Simulation summary

[LAK on r2SCAN geometries] amorphous In-Ga mixed oxide with a molar In-to-Ga ratio of 2:1, O atom (bonded to 3 In and 1 Ga; 3.35 Å from the defect) at interstitial H (charge +1; as a hydroxyl; nearest metals In at 2.5 Å, In at 2.6 Å, In at 2.8 Å, Ga at 2.8 Å and In at 3.1 Å) (remark: such values missed their lab check; a learned potential made the glass): quadrupole coupling C_Q of ¹⁷O = 3.60 MHz
[LAK on r2SCAN geometries] amorphous In-Ga-Zn-O (In:Ga:Zn = 3:2:1), O atom (bonded to 1 In, 1 Ga and 2 Zn; 2.73 Å from the defect) at an O vacancy with one H 2.9 Å away (charge -1; as H on metal; the missing O was bonded to 1 In, 1 Ga and 2 Zn; the metals nearest to the vacant site are Ga at 1.7 Å, In at 1.9 Å, Zn at 2.2 Å, Zn at 2.3 Å and In at 3.6 Å) (remark: such values missed their lab check; a learned potential made the glass; it may ionize in a larger cell; metals trap two of the electrons, and in HSE06 such forms are almost never as stable as charge +1): quadrupole coupling C_Q of ¹⁷O = -2.98 MHz